Bi at the Σ13 (320)[001] symmetric tilt grain boundary in fcc Cu (one solute atom per 0.69 nm²) was studied in r²SCAN (remark: this method missed its lab check), where its minimum segregation energy over all sites, relative to a substitutional site in bulk Cu (negative if bound) equals -1.47 eV.